DFT results

Within DFT (LDA), the Cd_Ga defect (2-fold site) in Ga5Co (I4/mcm, #140) (1 out of 20) (remark: doubtful: it includes the strain energy of another functional's geometry) is found to have a substitutional energy of 0.9 eV. Within MS1, the Zr_Ta defect in PdTa (P4/nmm, #129) (1 out of 16) (remark: doubtful: it includes the strain energy of another functional's geometry) is found to have a substitutional energy of -0.6 eV. The Mg_Sn defect in chalcopyrite SnZnP2 (I-42d, #122) (1 out of 10) was studied in r2SCAN+D3(BJ), where its substitutional energy equals 0.8 eV. Within r2SCAN+D3(BJ)-ATM, the Re_Mg defect in MgO (1 out of 27) is found to have a substitutional energy of 8.1 eV. Within DFT (r2SCAN), the Ga_Si defect (site 1 of 4) in PbSi2C3 (P3m1, #156) (1 out of 12) is found to have a substitutional energy of 1.1 eV. The In_Si defect (next to 3 C) in Ge2SiC (Pm, #6) (1 out of 6) was studied in DFT (r2SCAN), where its substitutional energy equals 0.4 eV. Within hybrid DFT (HSE06), the Ru_Mo defect in MoO3-II (P21/m, #11) (1 out of 8) (remark: doubtful: it includes the strain energy of another functional's geometry) is found to have a substitutional energy of 5.6 eV. Ga substituting for Al (8-fold site) in CoAgAl3 (P3m1) (1 in 18) was studied in GAM, where its substitutional energy equals -0.5 eV. Within SevenNet-l3i5 (machine-learned potential), O substituting for N (site 3 of 3) in B3N2P (C222) (1 in 8) is found to have a substitutional energy of -0.9 eV. The In_Sn defect in ordered CaSn0.75Ge0.25N2 (R-3m, #166) (1 out of 6) was studied in DFT (LDA) (remark: doubtful: it includes the strain energy of another functional's geometry), where its substitutional energy equals 1.3 eV. Within DFT (r2SCAN), the Hg_Au defect in CuAu2 (I4/mmm, #139) (1 out of 18) (remark: doubtful) is found to have a substitutional energy of 0.3 eV. Within hybrid DFT (HSE06), the As_N defect in rock-salt AlN (1 out of 27) (remark: doubtful: it includes the strain energy of another functional's geometry) is found to have a substitutional energy of 8.7 eV. As substituting for N in Zr3GaN2 (P63/mmc) (1 in 12) was studied in DFT (r2SCAN), where its substitutional energy equals 3.7 eV. Mn substituting for V (site 1 of 3) in V3RuRh4 (Amm2) (1 in 12) was studied in r2SCAN+rVV10 (remark: doubtful: it includes the strain energy of another functional's geometry), where its substitutional energy equals 0.1 eV. Within DFT (LDA), the P_S defect (site 1 of 3) in ordered GeSb2S1.5Te2.5 (Cm, #8) (1 out of 9) (remark: doubtful: it includes the strain energy of another functional's geometry) is found to have a substitutional energy of 0.9 eV. Br substituting for O (next to 1 Mg and 3 Nb) in Mg3Nb6O11 (P-3m1) (1 in 22) was studied in optB86b-vdW (remark: doubtful: it includes the strain energy of another functional's geometry), where its substitutional energy equals 3.7 eV. The Hg_In defect in In (I4/mmm, #139) (1 out of 32) was studied in DFT (LDA) (remark: doubtful: it includes the strain energy of another functional's geometry), where its substitutional energy equals -0.1 eV. Within DFT (r2SCAN), the Cd_Mn defect (next to 6 Co and 2 Mn) in Co3Mn4 (R-3, #148) (1 out of 16) is found to have a substitutional energy of 1.3 eV. Within r2SCAN+SOC, the Ag_Rh defect in RhNb (P4/mmm, #123) (1 out of 16) (remark: doubtful: it includes the strain energy of another functional's geometry) is found to have a substitutional energy of 1.4 eV. Within AM05, Au substituting for Sn in NiAs-type PtSn (P63/mmc) (1 in 16) (remark: doubtful: it includes the strain energy of another functional's geometry) is found to have a substitutional energy of 1.4 eV. Zr substituting for Hf in HfPd6Al (P4/mmm) (1 in 4) was studied in DFT (r2SCAN), where its substitutional energy equals 0.1 eV. The Pb_Sn defect (site 2 of 5) in ZnSn7O8 (Amm2, #38) (1 out of 14) was studied in HSE06+D3(BJ) (remark: doubtful: it includes the strain energy of another functional's geometry), where its substitutional energy equals 0.5 eV. The Pt_Al defect (6-fold site) in sillimanite (Al2SiO5) (Pnma, #62) (1 out of 8) was studied in hybrid DFT (HSE06), where its substitutional energy equals 8.3 eV. Within PET-MAD-S 1.6+D3(BJ) (machine-learned potential), the Te_As defect in Bi4As2S3 (P-3m1, #164) (1 out of 8) is found to have a substitutional energy of -0.2 eV. Within SevenNet-0 (machine-learned potential), the Se_As defect (site 1 of 3) in Ga7BAs4Sb4 (Amm2, #38) (1 out of 8) is found to have a substitutional energy of -0.4 eV. Within r2SCAN+rVV10, Pd substituting for Sc in rock-salt ScSe (Fm-3m) (1 in 16) (remark: doubtful) is found to have a substitutional energy of 1.4 eV. Within DFT (r2SCAN), the Mn_Si defect (site 2 of 2) in alpha-SrSiO3 (C2/c, #15) (1 out of 6) is found to have a substitutional energy of 4.5 eV. The Y_In defect in D019 InNi3 (1 out of 6) was studied in PET-OMat-S (machine-learned potential), where its substitutional energy equals -0.7 eV. The Al_Si defect in SnPd5Si (P4/mmm, #123) (1 out of 4) was studied in DFT (r2SCAN), where its substitutional energy equals 0.3 eV. Within SevenNet-0 (machine-learned potential), the Cl_O defect in K2SO3 (P-3m1, #164) (1 out of 18) is found to have a substitutional energy of 1.4 eV. Within r2SCAN+rVV10, the Pb_V defect in rutile VO2 (1 out of 8) is found to have a substitutional energy of 5.6 eV. The P_Ge defect in ordered Ge0.2Si0.8 (I41/a, #88) (1 out of 8) was studied in DFT (PBEsol), where its substitutional energy equals 0.2 eV.